{"compound": "BaSnO₃ in its perovskite form", "system": "(110) film at -2% biaxial strain, space group Cmmm, pseudocubic axes a ≤ b", "method": "PBEsol on r2SCAN+rVV10 geometries", "remark": "this method missed its lab check; functionals give different space groups", "clamped-ion permittivity ε_∞,a": 4.82, "electronic dielectric constant ε_∞ along b": 4.82, "high-frequency dielectric constant along c": 4.76}
{"compound": "Al on W's site in a stack of monoclinic HfO2(010) between W(110) electrodes", "system": "in the electrode's outer plane at interface 1, at a site bonded to 2 O + 8 W, 9.4×10¹³ per cm²", "method": "PBEsol", "remark": "one site in one model; includes another atom's leaving its site; includes a wider rearrangement of the stack; not checked against measurements", "formation energy at the electrode's Fermi level (against fcc Al and bcc W) [eV]": -1.03}
{"compound": "substrate-free HfO₂ film with a thickness of 8 cation layers, cut parallel to the (011) plane of the polar Pca21 crystal", "system": "polar axis c, at -3% biaxial strain, bare", "method": "r2SCAN+rVV10", "remark": "not checked against measurements; it may have no barrier to the lower form; only metastable", "mean Bader charge of the cations in cation layer 7 from the face the polarization points toward [e]": 2.63, "mean Bader charge of the cations in cation layer 8 from the face the polarization points toward [e]": 2.60}
{"compound": "ZrSi", "space_group": "Cmcm, no. 63", "system": "anti-site disordering, long-range order parameter 0.75, where 1 is ordered and 0 random", "method": "PBEsol", "remark": "the lattice partly rebuilt itself on relaxing; a cell changed shape, which a film might not allow", "minimum Si–Si nearest-neighbor distance [Å]": 2.25, "smallest separation between any silicon atom and its nearest zirconium neighbour [Å]": 2.47, "minimum Zr–Zr nearest-neighbor distance [Å]": 2.56}
{"compound": "product complex of the gas-phase protolysis Ir(EtCp)(cod) + HI → Ir(cod)I + EtCpH", "system": "singlet; EtCpH: 1-ethylcyclopentadiene, cod: 1,5-cyclooctadiene", "method": "ωB97X-D3(BJ)", "H–C distance (bond formed in the reaction) [Å]": 1.10, "hydrogen-carbon bond order from Mayer analysis for the bond that the reaction forms": 0.94}
{"compound": "isolated Fe adatom on H-covered Si(111) (H bound 1:1 to the top-layer Si atoms)", "method": "rev-vdW-DF2", "remark": "the same calculation in r2SCAN+rVV10 missed its lab check on metal adatoms; the adatom is metastable, as it's lower once it enters or rearranges the surface; it lies within the top layers, so is no ordinary adatom", "adatom binding energy relative to the free atom (negative = bound) [eV]": -2.795}
{"compound": "P substituting for Al at the coincidence interface of NiAl(110) with Ta-terminated WC-type TaN(0001)", "system": "one solute atom per 1.51 nm², matched at 13:20 surface cells, rotated by 16.1°, TaN strained by 1.5% and -0.6%", "method": "RPBE", "remark": "the same calculation in r2SCAN missed its lab check; an idealized interface, with no sites tried inside the TaN; the conductor would break within itself first", "Rice-Wang ΔW_sep per solute, solute retained on the cleaved NiAl surface (< 0 embrittling) [eV]": 0.46}
{"compound": "a regular In-O bond near the interface of amorphous Al2O3 on amorphous In3GaZn2O8", "system": "3.3 Å into the amorphous In3GaZn2O8 from interface 2, total charge 0, reaction: In-O + H2O → In-OH + H-O", "method": "r2SCAN+rVV10", "remark": "one path at one site in one model; an end point may not be fully relaxed; not checked against measurements", "forward energy barrier [eV]": 0.36, "barrier height for the reverse reaction [eV]": 0.70, "E_FS − E_IS [eV]": -0.34}
{"compound": "non-crystalline SiO₂ carrying 4.1 OH per nm² of surface", "system": "C atom (in a molecule with no bond to the surface; bonded to 2 H and 2 C; one of 2 alike) of intact adsorbed tricarbonyl(1,3-cyclohexadiene)ruthenium, coverage 0.69 per nm²", "method": "r2SCAN ΔSCF on r2SCAN+rVV10 geometries", "remark": "its lab check passed, but had no case like this; one small patch, and a learned potential made the glass; the surface is metastable, as it has a lower form", "carbon 1s ionisation energy referred to the adsorbate-free surface's vacuum level after calibration against a single measured line [eV]": 290.13}
{"compound": "a 5-atom Cu cluster on monolayer 1T-PtSe2", "system": "lowest form found, unreacted with the surface", "method": "rev-vdW-DF2", "remark": "the same calculation in r2SCAN+rVV10 missed its lab check; rests on an intact structure that is metastable against reacting with the surface; the flat form isn't level", "energy cost of dividing into two surface-bound clusters with 3 and 2 atoms [eV]": 1.48}
{"compound": "clean Mo(110)", "system": "reaction ZnEt2 → ZnEt* + Et* (ZnEt2 = diethylzinc), 1.12 nm² cell", "method": "optB88-vdW//r2SCAN+rVV10", "remark": "not checked against measurements", "E(adsorbed products) − E(separated reactants) [eV]": -2.35}
{"compound": "antipolar orthorhombic (Pbca) Hf0.5Zr0.5O2 with Ta on 3.12% of the cation sites and N on 1.56% of the anion sites", "system": "stress-free, one quasi-random Zr16Hf15TaO63N cell", "method": "LDA", "remark": "not checked against measurements", "minimum pseudocubic lattice parameter [Å]": 4.965, "intermediate-length cell edge in the pseudocubic setting [Å]": 5.015, "largest of the three pseudocubic cell lengths [Å]": 5.190}
{"compound": "the third transition state in the aqueous cleavage of the Si-N bond of Si(OH)3-N(CH3)2 (a cluster model of SiCN) by water (helped by H3PO4)", "system": "3 further explicit waters, etchant at 1 mol/L, associative path; at this point: Si-N breaks and H transfer", "method": "B3LYP-D4/C-PCM", "interatomic distance r(Si-N) for the bond to the departing group [Å]": 2.750, "imaginary frequency magnitude [cm-1]": 46}
{"compound": "amorphous InGaZnO₄ cooled from the melt at 270 K/ps", "system": "In atom (neighbours O at 2.13, 2.18, 2.19, 2.21 and 2.22 Å; nearest metal Zn at 3.12 Å; 2.1 Å from the defect) at an O vacancy (charge +1; the missing O was bonded to 1 In, 1 Ga and 2 Zn; nearest metals Ga at 1.8 Å, In at 2.1 Å, Zn at 2.3 Å, Zn at 2.5 Å and In at 3.6 Å)", "method": "r2SCAN", "remark": "not checked against measurements; a learned potential made the glass; this method's Ga and In couplings were 30 to 70% too small in two measured radicals; the isotropic part lacks core polarization; this form is never the stable one in HSE06", "Fermi contact term for ¹¹⁵In [MHz]": 685, "principal hyperfine parameter A_ii of ¹¹⁵In (smallest in magnitude) [MHz]": 650, "¹¹⁵In HFCC (intermediate-magnitude principal component) [MHz]": 652, "largest-magnitude principal value of the ¹¹⁵In hyperfine tensor [MHz]": 752}
{"compound": "gas-phase dissociative electron attachment e⁻ + SnMe3(NH2) → SnMe2(NH2)⁻ + CH3", "method": "B2GP-PLYP-D3(BJ)//ωB97X-D3(BJ)", "remark": "not checked against measurements", "reaction threshold energy from thermochemistry at 0 K [eV]": 1.17}
{"compound": "CH₃CHCHC/Ru(0001) adsorption system", "method": "rev-vdW-DF2", "net Bader charge of the adsorbate [e]": -0.56, "work function change upon adsorption at one adsorbate per 1.02 nm² [eV]": -0.67, "highest harmonic vibrational frequency of the adsorbate [cm-1]": 3030}
{"compound": "C diffusion along the Σ5 (001) twist grain boundary in fcc Rh", "method": "r2SCAN", "remark": "this method missed its lab check", "energy difference between substitutional C and the most stable state of C there [eV]": 1.04, "relative energy of interstitial C, referenced to the most stable C state there [eV]": 0.00}
{"compound": "hydroxylated monoclinic ZrO₂ (1̄11) surface with a bridging OH density of 4.5 nm⁻²", "system": "reaction HfCpCl3 → Hf(C5H5)Cl2* + Cl* (HfCpCl3 = trichloro(cyclopentadienyl)hafnium), 1.33 nm² cell", "method": "rev-vdW-DF2//r2SCAN+rVV10", "remark": "r2SCAN+rVV10 missed its lab check on barriers; includes a rearrangement of the surface", "activation barrier from the adsorbed state [eV]": 0.75}
{"compound": "amorphous phase of In-Ga-Zn-O with 1:1:2 cation stoichiometry", "system": "Zn atom (bonded to 4 O; 3.95 Å from the defect) at interstitial H (charge -1; as H on metal; nearest metals Ga at 1.6 Å, Zn at 2.1 Å, Zn at 3.0 Å, In at 3.2 Å and Zn at 3.3 Å)", "method": "LAK on r2SCAN geometries", "remark": "such values missed their lab check; a learned potential made the glass; usually not the lowest form at this charge; includes a lasting rearrangement of the glass", "⁶⁷Zn quadrupolar coupling constant C_Q [MHz]": -23.9}
{"compound": "aqueous cleavage of the Si-N bond of SiF3-N(SiH3)2 (a cluster model of silicon nitride) by NH2OH (by its O)", "system": "3 further explicit waters, etchant at 1 mol/L, associative path", "method": "r2SCAN-D4/SMD//B3LYP-D4", "remark": "this method missed its lab check", "ΔG(INT3, adduct) vs. separated reactants at 25 °C [kJ mol⁻¹]": 12.9, "G_rel of the 4th TS (Si–N bond-breaking step, 25 °C, separated reactants as reference) [kJ mol⁻¹]": 20.1, "ΔG_PC relative to isolated reactants (T = 25 °C) [kJ mol⁻¹]": -45.8}
{"compound": "3R-MoS2", "space_group": "R3m", "system": "Ge on S's site, on the 3a site with 3 Mo neighbours at a mean 2.40 Å", "method": "HSE06", "Ge–Mo nearest-neighbour bond length for charge 0 [Å]": 2.47, "off-centre displacement of the Ge atom at charge 0 [Å]": 0.07, "Ge–Mo nearest-neighbour bond length for charge -1 [Å]": 2.54, "off-centre displacement of the Ge atom at charge -1 [Å]": 0.19, "Ge–Mo nearest-neighbour bond length for charge -2 [Å]": 2.63, "off-centre displacement of the Ge atom at charge -2 [Å]": 0.31}
{"compound": "HfSiO₄", "space_group": "I4₁/amd, no. 141", "system": "substitutional La impurity at the Hf site (La_Hf)", "method": "r2SCAN", "remark": "this charge state isn't settled", "Bader charge on La for defect charge state q = +1 [e]": 2.21}
{"compound": "vapor-phase elimination of atomic O from RuO₂(OH)₂ to give RuO(OH)₂", "method": "ωB97M-V//ωB97X-D3(BJ)", "remark": "not checked against measurements; unsure, as CCSD(T) disagrees; a ground state's spin is unsure", "bond dissociation energy (BDE) at 0 K [eV]": 3.80}
{"compound": "SiI3 adsorbed on Si-terminated C54-TiSi2(111)", "method": "rev-vdW-DF2", "remark": "this method missed its lab check", "E_f [HI(g)/SiH₄(g)/H₂(g) reference] [eV]": -3.43}
{"compound": "non-crystalline Al₂O₃ carrying 7.2 OH per nm² of surface", "system": "surface Al atom (bonded to 4 O, and to O of the adsorbate; 1.7 Å below the adsorbate-free surface's top heavy atom) beside reacted HCOOH (split into CHO2 (on Al) and H (on O)), coverage 0.90 per nm²", "method": "r2SCAN on r2SCAN+rVV10 geometries", "remark": "one small patch, and a learned potential made the glass; the surface is metastable, as it has a lower form; other products may be lower", "ground-state Bader charge of Al [e]": 2.52, "final-state partial charge on Al from Bader analysis, including the charge of the core hole [e]": 2.98}
{"compound": "Be₁₂Nb", "space_group": "I4/mmm, no. 139", "system": "r2SCAN structure", "method": "r2SCAN + SOC + Boltzmann transport with a constant mean free path", "remark": "the same calculation in r2SCAN missed its lab check", "Hall carrier density at 295 K from the absolute value of the average Hall coefficient [×10²² cm⁻³]": 1.37, "Hall mobility per nanometre of carrier mean free path (T = 295 K) [cm²/Vs]": 2.84}
{"compound": "disordered RuO2 layer on Ru(0001), with 3.8 OH per nm² (a model of ruthenium's native oxide) versus amorphous SiO2 with 4.1 OH per nm²", "system": "initial uptake of HfCl4 after the inhibitor acetylacetone (enol) (100 Pa; a layer with a one-molecule gap in each cell wherever it stays), precursor at 10 Pa", "method": "transition-state theory on r2SCAN+rVV10 (no better than guessing on published processes)", "remark": "this method missed its lab check on sticking probabilities; first steps on ideal surfaces, not a film's selectivity; one patch of a glass that a learned potential made; the slab has a lower form; this approach missed its lab check on selectivity; uptake on oxidised Ru is rough", "decades of uptake selectivity, oxidised Ru over SiO₂, at 150 °C": 0.0, "decades of uptake selectivity, oxidised Ru over SiO₂, at 250 °C": 0.0, "decades of uptake selectivity, oxidised Ru over SiO₂, at 350 °C": 0.0}
{"compound": "dissociative (e,2e) reaction of gas-phase CrO₂Cl leading to neutral CrOCl and the O⁺ ion", "method": "ωB97M-V//ωB97X-D3(BJ)", "remark": "not checked against measurements; the double hybrid and the other functionals disagree", "reaction threshold energy from thermochemistry at 0 K [eV]": 17.96}
{"compound": "wurtzite AlN", "space_group": "P6₃mc, no. 186", "system": "complex formed by a substitutional B impurity at the Al site and a N vacancy (B_Al–V_N), charge +1", "method": "r2SCAN", "remark": "the vacancy's electrons may be shared out unevenly", "avg. Bader charge (3 N sites, 2.0 Å from defect center) [e]": -2.35, "2-atom average QTAIM charge for the lower-valued of 2 kinds of Al site 2.6 Å from the defect centre [e]": 1.83, "Bader charge of one Al atom 2.6 Å from the defect center (higher value of the 2 types at that distance) [e]": 1.99, "QTAIM charge of a single Al atom 2.8 Å away from the defect centre [e]": 2.40, "QTAIM charge of a single N atom 2.9 Å away from the defect centre [e]": -2.39, "QTAIM charge of a single Al atom 3.1 Å away from the defect centre [e]": 2.40}
{"compound": "isolated Sr⁰–Sn⁰ atom pair", "system": "lowest electronic state found", "method": "scalar-relativistic r2SCAN", "energy of the next electron configuration found above the lowest at 0.8 Å separation [eV]": 0.41, "energy of the next electron configuration found above the lowest at 0.9 Å separation [eV]": 0.56, "energy of the next electron configuration found above the lowest at 1 Å separation [eV]": 0.63, "energy of the next electron configuration found above the lowest at 1.1 Å separation [eV]": 0.75, "energy of the next electron configuration found above the lowest at 1.2 Å separation [eV]": 0.91, "energy of the next electron configuration found above the lowest at 1.6 Å separation [eV]": 0.96}
{"compound": "Al3Ti", "space_group": "I4/mmm", "system": "Ti on Al's site paired with interstitial Al, lowest such form found, D022 structure", "method": "r2SCAN", "Ω_rel (supercell size: 108 sites) [Å3]": 26.1}
{"compound": "Nd-doped tetragonal (P42/nmc) HfO₂ with Nd on 6.25% of cation sites and compensating vacancies on 1.56% of O sites", "system": "clamped to the polar phase's (111) plane at +2% biaxial strain, in its own lowest orientation, one quasi-random Hf30Nd2O63 cell", "method": "HSE06 on r2SCAN+rVV10 geometries", "remark": "not checked against measurements; the tetragonal cell is distorted, and is tetragonal only on average; 4f levels left out", "theoretical energy band gap (counting any defect levels) [eV]": 6.1}